{"formula": "β-HfMo2O8", "sg": "C2/c", "case": "-3% uniaxial strain along [100]", "xc": "DFT-PBEsol", "lowest zone-center optical phonon frequency (negative if imaginary) [1/cm]": 69.88}